First-principles data

[CCSD(T)//ωB97X-D3(BJ)] gas-phase dissociative ionization e⁻ + MgH(vinyl) → MgH + C2H3⁺ + 2 e⁻ (remark: not checked against measurements): thermodynamic threshold energy at 0 K = 11.72 eV
[ωB97M-V//ωB97X-D3(BJ)] dissociative electron attachment to gas-phase MoO₂H₂ yielding MoO₂H⁻ + H (remark: not checked against measurements): thermodynamic threshold energy at 0 K = 0.65 eV
[CCSD(T)//ωB97X-D3(BJ)] dissociative ionization of gaseous OsCl₄ into OsCl₃ + Cl⁺ + 2 e⁻ by electron impact (remark: not checked against measurements; a ground state's spin is unsure): thermodynamic threshold energy at 0 K = 15.62 eV
[PBE0-D3(BJ)//ωB97X-D3(BJ)] Br⁻ + HfOBr⁺ ion-pair channel of gas-phase HfOBr₂ under electron impact (remark: not checked against measurements): thermodynamic threshold energy at 0 K = 8.63 eV
[B2GP-PLYP-D3(BJ)//ωB97X-D3(BJ)] the gas-phase dissociative ionization e⁻ + GeH(SiH3) → Ge(SiH3) + H⁺ + 2 e⁻ (remark: not checked against measurements): thermodynamic threshold energy at 0 K = 16.39 eV
[r2SCAN-D4//ωB97X-D3(BJ)] the gas-phase dissociative ionization e⁻ + YCl3(NHMe2) → YCl3⁺ + HNMe2 + 2 e⁻ (remark: not checked against measurements): thermodynamic threshold energy at 0 K = 11.99 eV
[r2SCAN-D4//ωB97X-D3(BJ)] gas-phase dissociative ionization e⁻ + MgCl(OMe) → Mg(OMe)⁺ + Cl + 2 e⁻ (remark: not checked against measurements): thermodynamic threshold energy at 0 K = 12.17 eV
[PBE0-D3(BJ)//ωB97X-D3(BJ)] gas-phase ion-pair formation e⁻ + HfEtCl2 → HfCl2⁻ + C2H5⁺ + e⁻ (remark: not checked against measurements): thermodynamic threshold energy at 0 K = 9.82 eV
[CCSD(T)//ωB97X-D3(BJ)] gas-phase dissociative electron attachment e⁻ + InHMe2 → InHMe⁻ + CH3 (remark: not checked against measurements): thermodynamic threshold energy at 0 K = 1.40 eV
[ωB97M-V//ωB97X-D3(BJ)] the gas-phase ion-pair formation e⁻ + SiCl3(OH) → SiCl2(OH)⁺ + Cl⁻ + e⁻ (remark: not checked against measurements): thermodynamic threshold energy at 0 K = 8.68 eV
[PBE0-D3(BJ)//ωB97X-D3(BJ)] gas-phase dissociative electron attachment e⁻ + Ru(CO)4(CNMe) → Ru(CO)4 + CNMe⁻ (as loosely held pieces), CNMe: methyl isocyanide (remark: not checked against measurements): thermodynamic threshold energy at 0 K = 2.03 eV
[B2GP-PLYP-D3(BJ)//ωB97X-D3(BJ)] the gas-phase dissociative electron attachment e⁻ + OEt → C2H5⁻ + O, parent molecule: ethoxyl radical (remark: not checked against measurements; a structure keeps a stray imaginary mode): thermodynamic threshold energy at 0 K = 4.17 eV
[PBE0-D3(BJ)//ωB97X-D3(BJ)] gas-phase dissociative electron attachment e⁻ + FeCpH → FeH⁻ + Cp (remark: not checked against measurements): thermodynamic threshold energy at 0 K = 2.86 eV
[CCSD(T)//ωB97X-D3(BJ)] gas-phase dissociative electron attachment e⁻ + ZrCl(OEt) → Zr(OEt) + Cl⁻ (remark: not checked against measurements; a ground state's spin is unsure): thermodynamic threshold energy at 0 K = 1.46 eV
[ωB97M-V//ωB97X-D3(BJ)] O⁻ formation from gaseous CF₃CO by electron-induced ion-pair dissociation, leaving a rearranged CF₃C⁺ fragment, parent molecule: trifluoroacetyl radical (remark: not checked against measurements): thermodynamic threshold energy at 0 K = 14.95 eV
[PBE0-D3(BJ)//ωB97X-D3(BJ)] the gas-phase dissociative ionization e⁻ + NiCl2(NMe3) → NiCl(NMe3)⁺ + Cl + 2 e⁻ (remark: not checked against measurements): thermodynamic threshold energy at 0 K = 10.75 eV
[PBE0-D3(BJ)//ωB97X-D3(BJ)] gas-phase dissociative ionization e⁻ + Al(iBu)Cl2 → AlCl2⁺ + iBu + 2 e⁻ (remark: not checked against measurements): thermodynamic threshold energy at 0 K = 11.21 eV
[B2GP-PLYP-D3(BJ)//ωB97X-D3(BJ)] I⁻ + InCl₂⁺ ion-pair channel of gas-phase InCl₂I under electron impact (remark: not checked against measurements): thermodynamic threshold energy at 0 K = 7.86 eV
[PBE0-D3(BJ)//ωB97X-D3(BJ)] the gas-phase ion-pair formation e⁻ + Si(OH)2(OMe) → Si(OH)2⁺ + OCH3⁻ + e⁻ (remark: not checked against measurements): thermodynamic threshold energy at 0 K = 10.37 eV
[PBE0-D3(BJ)//ωB97X-D3(BJ)] the gas-phase dissociative electron attachment e⁻ + TiCpMe3 → TiCpMe2 + CH3⁻ (remark: not checked against measurements): thermodynamic threshold energy at 0 K = 2.36 eV
[PBE0-D3(BJ)//ωB97X-D3(BJ)] gas-phase dissociative ionization e⁻ + Ti(MeCp)Br3 → Ti(MeCp)Br2⁺ + Br + 2 e⁻ (remark: not checked against measurements): thermodynamic threshold energy at 0 K = 10.45 eV
[ωB97M-V//ωB97X-D3(BJ)] gas-phase ion-pair formation e⁻ + NHiPr → iPr⁺ + NH⁻ + e⁻, parent molecule: isopropylaminyl radical (remark: not checked against measurements): thermodynamic threshold energy at 0 K = 10.25 eV
[PBE0-D3(BJ)//ωB97X-D3(BJ)] gas-phase EI fragmentation OsF₃ + e⁻ → [OsF₂]⁺ + F + 2e⁻ (remark: not checked against measurements): thermodynamic threshold energy at 0 K = 13.57 eV
[B2GP-PLYP-D3(BJ)//ωB97X-D3(BJ)] gas-phase dissociative electron attachment e⁻ + ZrCp(NMe2)3 → ZrCp(NMe2)2 + NMe2⁻ (remark: not checked against measurements): thermodynamic threshold energy at 0 K = 3.21 eV
[r2SCAN-D4//ωB97X-D3(BJ)] gas-phase ion-pair formation e⁻ + MoOCl(OMe) → MoO(OMe)⁺ + Cl⁻ + e⁻ (remark: not checked against measurements): thermodynamic threshold energy at 0 K = 8.54 eV
[CCSD(T)//ωB97X-D3(BJ)] gas-phase ion-pair formation e⁻ + InH2Ph → InHPh⁺ + H⁻ + e⁻ (remark: not checked against measurements): thermodynamic threshold energy at 0 K = 8.49 eV
[CCSD(T)//ωB97X-D3(BJ)] H⁻ + Si(O)H₂⁺ ion-pair channel of gas-phase SiH₃O under electron impact, parent molecule: siloxy radical (remark: not checked against measurements): thermodynamic threshold energy at 0 K = 11.07 eV
[PBE0-D3(BJ)//ωB97X-D3(BJ)] gas-phase EI fragmentation InBr₃(C₂H₄) + e⁻ → [InBr₂(C₂H₄)]⁺ + Br + 2e⁻ (remark: not checked against measurements): thermodynamic threshold energy at 0 K = 10.33 eV
[PBE0-D3(BJ)//ωB97X-D3(BJ)] gas-phase dissociative electron attachment e⁻ + BMe2(PH3) → BMe(PH3)⁻ + CH3 (remark: not checked against measurements): thermodynamic threshold energy at 0 K = 3.65 eV
[ωB97M-V//ωB97X-D3(BJ)] the gas-phase dissociative ionization e⁻ + TiCl(OH) → TiCl + OH⁺ + 2 e⁻ (remark: not checked against measurements): thermodynamic threshold energy at 0 K = 18.21 eV
[ωB97M-V//ωB97X-D3(BJ)] dissociative electron attachment to gas-phase MoF₃Cl₂ yielding MoF₂Cl₂⁻ + F (remark: not checked against measurements): thermodynamic threshold energy at 0 K = 0.90 eV
[ωB97M-V//ωB97X-D3(BJ)] gas-phase dissociative ionization e⁻ + Si(nPr)(OMe)2 → Si(OMe)2⁺ + nPr + 2 e⁻ (remark: not checked against measurements): thermodynamic threshold energy at 0 K = 10.01 eV